Relaxed structures from a DFT study of interstitial O near the interface of amorphous HfO2 on amorphous In3GaZn2O8

They can include metastable forms and reference structures, such as a clean host or a free molecule. Learned potentials proposed many of the starting structures, and made any amorphous part.

A periodic cell (Ga20Hf80In60O321Zn40, charge -2), relaxed in HSE06:
521
Lattice="11 11 0 -11 11 0 0 0 26.6804" pbc="T T T"
O -5.772 14.415 0.068
In 1.729 9.295 0.244
O 4.344 5.926 0.333
O 4.373 16.763 0.299
In 1.748 20.227 0.28
O -5.958 11.023 0.561
O 5.044 11.102 0.572
O -7.488 8.274 0.722
O 3.491 8.369 0.734
Ga 0.843 4.093 0.782
Ga 0.812 15.099 0.751
O -0.462 5.424 0.927
In -1.374 12.859 0.943
In -1.347 1.845 0.969
O -0.502 16.405 0.961
O 0.452 7.805 1.117
Zn -6 12.838 1.147
Zn 5.062 12.957 1.149
O 0.468 18.754 1.123
O -3.945 5.324 1.409
Zn -4.07 7.416 1.403
Zn 6.926 7.47 1.433
O -3.946 16.406 1.413
O -3.564 9.678 1.462
O 7.428 9.698 1.47
O -2.116 7.376 1.554
O -2.109 18.399 1.615
In -1.386 9.425 1.778
In -1.386 20.423 1.808
O 0.617 2.604 1.938
O 0.698 10.242 1.884
In 1.89 11.981 1.949
O 0.586 13.619 1.92
O 0.694 21.191 1.914
O 1.961 5.095 1.979
In -6.14 9.508 1.978
In 4.841 9.578 1.978
In -9.12 11.925 1.967
O 1.957 16.072 1.958
In 3.662 6.596 2.135
Zn -5.197 15.127 2.08
In 3.674 17.523 2.075
Zn -3.791 11.445 2.246
In -2.083 5.294 2.338
Zn 7.213 11.45 2.278
Ga 0.741 6.481 2.406
In -2.122 16.287 2.375
Ga 0.748 17.448 2.429
O -1.765 11.434 2.468
O 9.239 11.432 2.498
O -7.474 13.135 2.482
O 3.555 13.185 2.459
O -4.568 13.289 2.481
O 6.466 13.326 2.523
Zn 5.985 15.179 2.48
O -5.601 7.615 2.748
O -1.812 3.231 2.769
O 5.385 7.688 2.768
O -1.847 14.228 2.784
O -7.891 10.387 2.939
O 3.096 10.452 2.945
Zn 3.055 3.847 3.274
O 4.643 5.048 3.348
O 2.11 7.393 3.287
Zn 3.018 14.851 3.28
O 2.143 18.346 3.283
O 4.611 16.053 3.444
O -5.235 10.708 3.544
O 5.764 10.756 3.555
O -0.506 6.005 3.658
In 1.502 9.287 3.681
O -0.495 16.967 3.68
In 1.524 20.231 3.704
O -0.764 9.129 3.875
Zn -6.802 11.827 3.87
Zn 4.195 11.878 3.871
Zn -3.317 13.48 3.946
O -0.743 20.105 3.904
In 0.022 3.344 4.006
Zn 7.797 13.446 3.979
In -0.017 14.375 4.008
O -3.114 5.627 4.224
O 0.661 1.269 4.317
O 0.647 12.298 4.306
O -3.086 16.648 4.271
In 9.932 11.118 4.538
In -1.091 11.156 4.506
In 5.781 6.546 4.622
In -1.783 7.41 4.649
In -5.251 6.592 4.664
In -1.776 18.398 4.671
O 1.862 4.002 4.751
O 1.835 15.012 4.759
O -3.739 8.104 4.867
O 7.264 8.105 4.853
O -3.024 11.7 4.932
O 8.001 11.682 4.947
In -4.379 9.95 5.314
In 6.604 9.936 5.309
O -7.54 12.296 5.531
O 3.442 12.327 5.53
O -1.204 3.664 5.625
O 3.819 6.894 5.643
O 1.817 9.309 5.729
O -3.948 14.103 5.692
O 7.059 14.095 5.683
O -1.204 14.677 5.658
O 3.818 17.903 5.682
Ga -2.919 4.657 5.84
O -9.173 9.292 5.751
Ga -2.914 15.652 5.867
In 2.594 5.262 6.225
In 2.586 16.261 6.23
O -4.69 5.515 6.343
O -6.271 9.697 6.325
O 4.706 9.706 6.3
In -9.48 12.074 6.265
In 1.498 12.098 6.257
O -4.698 16.518 6.347
O -1.122 7.907 6.535
Ga -7.665 8.464 6.52
Ga 3.323 8.457 6.479
O -0.389 11.022 6.514
O 10.634 10.997 6.535
O -1.118 18.896 6.559
Ga -6.749 11.386 6.941
Ga 4.229 11.391 6.925
In -3.392 12.426 6.941
Zn -5.503 14.59 6.88
Zn 5.498 14.586 6.869
Zn 0.287 9.161 6.957
In 7.599 12.411 6.95
Zn 0.3 20.136 6.986
O 7.41 10.346 7.191
O -3.576 10.36 7.196
O -2.193 5.287 7.436
O -5.445 12.565 7.41
O 5.545 12.561 7.394
O 3.825 4.255 7.494
O 0.999 5.483 7.472
O 3.829 15.257 7.489
O -2.207 16.285 7.472
O 1 16.489 7.488
In -0.439 3.939 7.656
In -0.443 14.948 7.678
O 0.836 2.216 7.912
Ga -1.876 7.023 7.918
O -8.28 11.248 7.922
O 2.705 11.257 7.915
O 0.826 13.224 7.92
Ga -1.878 18.02 7.944
O -1.934 2.28 8.053
O -1.943 13.294 8.068
Zn -4.658 6.031 8.17
O 2.784 8.088 8.204
Zn -4.664 17.041 8.17
O 2.795 19.083 8.239
In 10.284 11.548 8.569
In -0.732 11.559 8.565
O -3.486 7.534 8.713
O 7.511 7.535 8.73
O 0.442 9.75 8.841
O -4.681 15.068 8.809
O 6.322 15.056 8.798
O 0.459 20.734 8.866
Zn 1.459 6.697 8.963
Zn 1.453 17.692 8.983
In -3.988 9.633 9.074
In 7.012 9.635 9.076
O -0.617 6.994 9.265
O -0.621 17.989 9.291
Zn -5.58 12.306 9.433
Zn 5.415 12.301 9.415
Zn -8.893 12.9 9.366
Zn 2.104 12.892 9.362
In 4.293 4.438 9.546
In -8.4 9.748 9.532
In 2.588 9.743 9.518
In 4.293 15.433 9.542
O -5.978 10.374 9.56
O 5.013 10.373 9.551
In -2.991 3.322 9.735
O -1.993 10.025 9.72
O 9.017 10.009 9.719
O 7.285 12.221 9.712
O -3.716 12.25 9.74
O -0.99 4.195 9.77
O -5.748 6.388 9.829
O 5.251 6.395 9.835
In -2.999 14.337 9.76
O -0.99 15.203 9.796
O -7.032 13.428 9.885
O 3.967 13.423 9.877
O 2.642 5.622 10.221
Ga -0.535 8.779 10.227
O 2.641 16.611 10.229
Ga -0.527 19.769 10.252
O -0.594 1.163 10.516
O -0.609 12.181 10.518
Ga -1.238 5.867 10.737
O 1.304 8.025 10.658
O -8.704 11.411 10.742
O 2.29 11.406 10.741
O 1.299 18.99 10.691
Ga -1.236 16.869 10.778
In -4.027 7.022 10.992
In 6.976 7.025 10.997
O -3.023 5.228 11.144
O 6.638 9.05 11.148
In 3.749 18.129 11.144
O 1.627 2.927 11.156
In 3.755 7.136 11.15
O -4.354 9.048 11.152
In 8.508 11.54 11.249
O 1.62 13.921 11.166
O -3.024 16.232 11.172
O -1.879 7.623 11.293
In -2.5 11.556 11.263
O -1.874 18.624 11.324
O -7.434 9.107 11.477
O 3.571 9.116 11.482
Ga -5.845 10.092 11.543
Ga 5.153 10.099 11.526
In -0.407 2.986 11.599
In -0.416 13.997 11.607
O -2.507 2.665 11.748
Zn 0.724 11.355 11.836
O -2.511 13.68 11.787
Zn -10.258 11.338 11.854
In -7.456 12.884 11.923
In 3.545 12.886 11.914
O -0.248 9.66 12.03
In 2.019 4.737 12.078
O -0.147 5.203 12.107
O -6.959 15.037 12.102
O 4.034 15.033 12.09
In 2.01 15.731 12.088
O -0.233 20.641 12.062
O -5.589 11.861 12.207
O 5.41 11.854 12.209
O -0.151 16.199 12.154
O -5.612 6.725 12.55
O 5.396 6.729 12.556
In 1.279 8.296 12.726
In 1.277 19.256 12.755
Zn -3.003 4.158 12.882
Zn -2.999 15.173 12.929
O 8.051 10.667 13.031
O -0.194 1.464 13.148
O 2.589 6.566 13.067
In -1.921 8.766 13.051
O -2.939 10.684 13.053
O 2.588 17.533 13.11
In -1.907 19.755 13.087
O -0.195 12.474 13.161
Ga 4.942 5.078 13.288
Ga 4.933 16.073 13.275
O -5.821 9.825 13.62
O -8.398 11.973 13.556
O 2.624 12.01 13.567
O 5.201 9.833 13.663
O -0.351 7.465 13.783
O 6.363 15.089 13.805
O -0.333 18.442 13.843
O 1.177 3.871 13.886
O 1.195 14.877 13.916
O -4.633 15.119 13.861
Zn -5.174 8.028 14.011
Zn 5.848 8.022 14.012
O -3.308 7.736 14.1
O 7.709 7.713 14.12
Hf -4.664 11.4 14.221
Hf 6.347 11.394 14.219
Hf -0.094 5.537 14.273
Zn -7.66 10.315 14.304
Zn 3.369 10.366 14.326
O -1.815 4.476 14.369
O -1.822 15.542 14.422
Hf -0.06 16.526 14.352
O 2.254 8.78 14.5
O 2.238 19.713 14.547
Hf 1.183 1.999 14.707
Zn -1.238 11.71 14.724
Zn 9.78 11.683 14.687
Hf 1.175 12.986 14.698
O 4.269 5.3 15.005
O 4.293 16.286 15.006
O -5.773 12.931 15.092
O 5.216 12.917 15.101
Hf 3.063 7.02 15.285
Hf 3.091 17.992 15.333
O -10.536 10.89 15.381
O 0.485 10.942 15.376
O -2.963 11.5 15.428
O 8.058 11.457 15.388
O 1.402 5.922 15.629
Zn -2.751 6.752 15.595
Zn -2.75 17.712 15.623
O -0.567 2.38 15.665
O -6.139 7.95 15.713
O 4.853 7.969 15.697
O -0.562 13.429 15.681
Hf -5.245 14.901 15.824
Hf 5.822 14.917 15.786
O 1.459 16.846 15.776
O -5.209 10.695 16.104
O -1.052 5.925 16.155
O 5.851 10.746 16.195
O -8.536 13.33 16.207
O 2.451 13.37 16.239
O -1.012 16.931 16.234
O -7.928 10.612 16.263
O 3.118 10.711 16.295
Hf -1.718 3.831 16.416
O -4.085 5.486 16.405
O 7.48 13.825 16.398
O -3.539 13.862 16.429
O -4.112 16.464 16.44
Hf -1.739 14.856 16.465
Hf -9.691 9.713 16.734
Hf 1.357 9.741 16.717
Hf -6.734 12.129 16.789
Hf 4.334 12.219 16.839
O 2.293 7.881 17.03
O -3.357 7.966 17.103
O 7.632 7.96 17.079
Hf 5.793 8.911 17.216
Hf -5.195 8.951 17.226
O 2.346 18.805 17.151
Hf 7.786 11.92 17.317
O 4.653 14.397 17.339
O -0.268 8.324 17.389
Hf -3.218 11.997 17.358
O -6.505 14.447 17.354
O -0.267 19.26 17.421
Hf 0.591 6.404 17.492
O 0.186 4.118 17.564
O 0.146 15.123 17.617
Hf 0.627 17.396 17.601
O -1.513 10.745 17.703
O 9.452 10.687 17.698
Hf 2.173 3.393 17.942
Hf 2.027 14.329 17.92
O -1.762 2.104 18.227
O -2.304 4.705 18.18
O -5.123 12.333 18.229
O -2.325 15.697 18.241
O 2.207 5.47 18.283
O 5.944 12.273 18.327
O -1.74 13.136 18.257
Hf -3.863 6.042 18.366
Hf -1.958 8.866 18.378
Hf -3.939 16.968 18.409
Hf -1.987 19.803 18.401
O -5.662 7.433 18.495
O 5.35 7.355 18.473
O -6.462 9.941 18.534
O 7.214 10.034 18.543
O -3.78 10.121 18.521
O -9.782 10.638 18.515
O 1.321 10.674 18.51
O -7.684 12.622 18.519
O 4.526 9.85 18.601
O 3.38 12.893 18.683
O 2.187 16.205 18.702
O 0.88 2.151 19.108
O 0.924 13.151 19.143
Hf -0.534 0.609 19.239
Hf -0.477 11.583 19.258
O 6.012 15.817 19.299
Hf -0.885 3.703 19.4
Hf 5.258 14.017 19.443
O -4.889 15.605 19.361
O -0.135 5.883 19.504
O -2.552 7.197 19.496
Hf -7.259 8.262 19.53
Hf -6.027 13.985 19.456
Hf -0.952 14.709 19.479
O -0.296 16.915 19.526
O -2.682 18.169 19.526
Hf 3.827 8.125 19.647
O 3.03 3.792 19.801
O 1.605 18.795 19.8
O 1.797 7.671 19.946
O -0.899 9.486 20.01
Hf 5.932 10.745 20.041
Hf -5.041 10.937 20.031
Hf 2.531 11.694 20.113
Hf -8.567 11.79 20.123
O -1.011 20.492 20.06
Hf 1.861 5.5 20.401
O -4.26 13.061 20.43
O 6.846 13.465 20.503
Hf 1.569 16.843 20.623
O -1.204 2.005 20.701
O -2.251 4.547 20.676
O 3.948 6.396 20.682
O -6.596 12.136 20.739
O 4.55 12.07 20.741
O -1.134 12.945 20.711
O 3.691 17.586 20.674
O -8.292 9.837 20.808
O -2.32 15.459 20.825
O -5.933 9.141 20.942
O 2.801 9.784 20.857
O 5.143 9.052 21.019
O 0.687 11.208 21.019
O -10.415 11.254 21.038
O 0.51 15.026 21.035
O 0.468 4.011 21.062
Hf -1.55 6.349 21.112
O 4.333 14.727 21.145
Hf 0.799 9.041 21.214
Hf -1.686 17.334 21.172
Hf 0.73 20.123 21.201
O -3.645 10.586 21.373
O 7.36 10.707 21.385
O -6.034 14.641 21.5
O 2.349 12.969 21.724
O -8.725 12.993 21.835
Hf -3.834 14.396 21.81
O 0.144 18.018 21.874
Hf -3.422 3.509 21.961
O 0.116 7.097 21.972
Hf 0.268 2.203 22.115
O -2.856 7.592 22.088
Hf 0.368 13.175 22.055
O -2.913 18.686 22.079
Hf 4.446 16.536 22.235
O -4.532 5.218 22.378
Hf 4.52 5.548 22.428
O 2.345 5.646 22.425
O -4.447 16.349 22.442
O 2.289 16.656 22.525
Hf -7.092 9.195 22.63
Hf -2.724 9.507 22.645
Hf 8.29 9.579 22.635
Hf 3.928 9.255 22.702
Hf -6.871 13.153 22.743
Hf 4.202 13.213 22.656
O -0.717 9.466 22.794
O 1.986 19.576 22.839
O -0.711 20.438 22.837
O 2.027 8.598 22.897
O -2.064 5.336 23.047
O -1.964 16.591 23.145
O -6.772 11.073 23.171
O 4.253 11.145 23.18
O 6.257 13.397 23.248
O -2.247 13.759 23.208
O -2.026 2.628 23.278
O -6.189 7.408 23.271
O 4.829 7.487 23.338
O -4.826 13.297 23.34
O 4.088 15.091 23.63
O 4.011 4.052 23.744
Hf 1.385 6.828 23.702
O 0.656 11.706 23.728
O 0.629 0.708 23.77
Hf -3.636 6.575 23.775
O 0.382 14.253 23.803
Hf -3.631 17.67 23.812
Hf 1.359 17.869 23.813
O 0.465 3.289 23.866
O -2.345 10.931 24.229
O -3.641 8.632 24.256
O 7.382 8.716 24.258
O 8.67 10.954 24.263
Hf -1.314 15.233 24.5
Hf -1.243 4.263 24.582
Hf -3.411 12.715 24.641
O 3.238 12.932 24.595
Hf -0.442 10.271 24.67
Hf 7.582 12.735 24.663
O -7.744 12.827 24.684
Hf -0.444 21.273 24.722
O 0.024 5.926 24.917
O -7.237 9.204 24.864
O 3.769 9.319 24.903
O -5.163 5.843 24.982
O 5.773 5.858 24.972
O 2.881 6.32 24.981
O -4.835 11.191 24.977
O 6.177 11.237 24.97
O -0.015 16.911 24.966
O 2.846 17.309 25.027
O 0.615 8.533 25.245
Hf 1.196 1.933 25.289
Hf -6.843 11.104 25.313
Hf 4.166 11.237 25.32
Hf 1.164 12.94 25.268
O 0.618 19.516 25.259
O -2.475 6.227 25.447
O -2.942 3.534 25.475
O -2.948 14.501 25.523
O -2.567 17.251 25.548
Hf -6.462 7.387 25.56
Hf 4.511 7.476 25.593
Hf 3.834 15.33 25.59
Hf 3.843 4.44 25.687
Hf -3.656 9.896 26.057
Hf 7.355 9.933 26.065
O -0.122 0.606 26.233
O -0.39 3.151 26.241
O -1.658 9.171 26.213
O -0.142 11.607 26.185
O -0.406 14.159 26.201
O -1.655 20.175 26.248
O 2.176 3.558 26.312
Zn -4.252 4.682 26.298
Hf -0.891 7.146 26.342
O 2.149 14.549 26.288
Zn -4.118 15.837 26.256
O 5.272 14.193 26.386
Hf -0.92 18.116 26.39
O -4.926 8.321 26.536
O 6.098 8.347 26.516
O 2.386 11.372 26.524
O -8.604 11.268 26.555
O -3.022 11.961 26.622
O 7.984 11.994 26.641
